Calculated properties

With r2SCAN meta-GGA, we obtain for Pd12Au6Sn (space group R-3) a Pd–Pd nearest-neighbor distance of 2.79 Å, a Pd–Au nearest-neighbor distance of 2.80 Å and a Pd–Sn nearest-neighbor distance of 2.80 Å.